Calculated properties

ordered Ga0.125Al0.875N (Cm, no. 8), C_Al, chemically ordered alloy, 4b site, 4 N neighbors, mean bond length 1.89 Å by DD-RSH-CAM → nearest-neighbor C-N distance (charge state -3) 1.28 Å, carbon displacement from the lattice site in the -3 charge state 1.81 Å